Computed values

When C16H12ClN3S (P-1) is calculated with r2SCAN+rVV10, the electron mass (at 7° from [110]) is 4.8 m_e and the electron mass (at 16° from [1−10]) is 36 m_e. We ran DFT (r2SCAN) on Rb3TlOs2O8 (P-3m1) and found that its electron mass (in the ab plane) is 6.7 m_e and its electron mass (along c) is 5.8 m_e. When CoSc2IO8 (Cmmm) is calculated with DFT (r2SCAN), the electron mass (along a) is 12 m_e and the electron mass (along c) is 14 m_e. We ran r2SCAN+rVV10 on C36H34N2NiO6 (P-1) and found that its electron mass (at 23° from [110]) is 1.3 m_e and its electron mass (at 13° from [1−10]) is 3.2 m_e. When Rb2KSnF8 (P2/m) is calculated with DFT (r2SCAN), the electron mass (along c) is 3.7 m_e. When Zn3BeTe4 (I-42m) is calculated with r2SCAN+rVV10, the electron mass (in the ab plane) is 0.27 m_e and the electron mass (along c) is 0.28 m_e. When Na5MoO5 (C2/m) is calculated with r2SCAN+U, the electron mass (at 7° from c) is 15 m_e, the electron mass (along b) is 27 m_e and the electron mass (at 7° from the normal to the bc plane) is 35 m_e. When RbCa(CO3)F (P-6m2) is calculated with DFT (r2SCAN), the electron mass (in the ab plane) is 0.59 m_e and the electron mass (along c) is 0.55 m_e. When SrCa2MoN4 (Pbca) is calculated with DFT (r2SCAN), the electron mass (along a) is 0.96 m_e, the electron mass (along c) is 1.8 m_e and the electron mass (along b) is 6.0 m_e. We ran r2SCAN+U on Na2Co5Mo4O16Cl4 (P-1) and found that its electron mass (along [110]) is 2.7 m_e and its electron mass (along [1−10]) is 5.1 m_e. We ran r2SCAN+rVV10 on C19H13NO (P-1) and found that its electron mass (at 12° from c) is 13 m_e and its electron mass (at 19° from the normal to the bc plane) is 36 m_e. When CsTlIBr (R3m) is calculated with r2SCAN+rVV10, the electron mass (in the ab plane) is 0.35 m_e and the electron mass (along c) is 0.54 m_e. When C16H18N2O3S (P-1) is calculated with r2SCAN+rVV10, the electron mass (at 6° from [01−1]) is 2.8 m_e and the electron mass (at 10° from a) is 8.4 m_e. When Sr2As2O7 (strontium diarsenate) (C2/m) is calculated with DFT (r2SCAN), the electron mass (at 5° from [10−1]) is 0.40 m_e, the electron mass (along b) is 0.59 m_e and the electron mass (at 25° from the normal to the ab plane) is 0.60 m_e. When CaSbF5 (Cc) is calculated with DFT (r2SCAN), the electron mass (along b) is 0.84 m_e, the electron mass (at 7° from c) is 1.1 m_e and the electron mass (at 7° from the normal to the bc plane) is 1.6 m_e. We ran DFT (r2SCAN) on SrCdZnO3 (P21/m) and found that its electron mass (along b) is 0.28 m_e, its electron mass (at 23° from [10−1]) is 0.29 m_e and its electron mass (at 2° from [101]) is 0.32 m_e. We ran DFT (r2SCAN) on LiTl2Np3O12 (R-3m) and found that its electron mass (in the ab plane) is 34 m_e. We ran r2SCAN+rVV10 on PtF5 (platinum(V) fluoride) (C2/c) and found that its electron mass (along c) is 25 m_e and its electron mass (along b) is 27 m_e. We ran DFT (r2SCAN) on Zn3Al2SeS5 (R3) and found that its electron mass (in the ab plane) is 0.24 m_e and its electron mass (along c) is 0.25 m_e. When C16H13BF2O3 (P-1) is calculated with r2SCAN+rVV10, the electron mass (along a) is 2.1 m_e and the electron mass (at 14° from [1−1−1]) is 30 m_e. We ran r2SCAN+rVV10 on C18H18CoN4O6 (P-1) and found that its electron mass (along [110]) is 1.9 m_e, its electron mass (at 13° from [1−10]) is 9.9 m_e and its electron mass (at 6° from the normal to the ab plane) is 19 m_e. We ran DFT (r2SCAN) on Ba2Nd2Cu2Ti2O11 (P4/mmm) and found that its electron mass (in the ab plane) is 0.68 m_e and its electron mass (along c) is 46 m_e. We ran DFT (r2SCAN) on PrBi2O4Cl (P4/mmm) and found that its electron mass (in the ab plane) is 0.25 m_e and its electron mass (along c) is 0.54 m_e. When C10H6N8 (P21/c) is calculated with r2SCAN+rVV10, the electron mass (along b) is 1.7 m_e and the electron mass (along c) is 3.0 m_e. When LaScSe3 (Pnma) is calculated with r2SCAN+rVV10, the electron mass (along b) is 0.42 m_e, the electron mass (along a) is 0.56 m_e and the electron mass (along c) is 0.72 m_e. When Mo3Te4Se2 (P-6m2) is calculated with r2SCAN+rVV10, the electron mass (in the ab plane) is 0.46 m_e. When ScTaRh2Bi2 (Pmn21) is calculated with DFT (r2SCAN), the electron mass (along c) is 0.58 m_e, the electron mass (along b) is 1.3 m_e and the electron mass (along a) is 1.4 m_e. When Cs4SeF2 (Cmcm) is calculated with r2SCAN+rVV10, the electron mass (along a) is 0.42 m_e, the electron mass (along c) is 0.42 m_e and the electron mass (along b) is 0.48 m_e. We ran r2SCAN+rVV10 on C7H4CdN4O3 (P21/c) and found that its electron mass (at 7° from the normal to the bc plane) is 5.9 m_e, its electron mass (at 7° from c) is 8.9 m_e and its electron mass (along b) is 14 m_e. When Eu(ClO4)3 (europium triperchlorate) (P63/m) is calculated with DFT (r2SCAN), the electron mass (along c) is 5.7 m_e. When Rb3Ir2H9 (P63/mmc) is calculated with DFT (r2SCAN), the electron mass (in the ab plane) is 1.9 m_e and the electron mass (along c) is 0.79 m_e. When Tl3PaGe2Te6 (C2/m) is calculated with r2SCAN+rVV10, the electron mass (at 5° from c) is 9.6 m_e, the electron mass (along b) is 13 m_e and the electron mass (at 5° from the normal to the bc plane) is 14 m_e.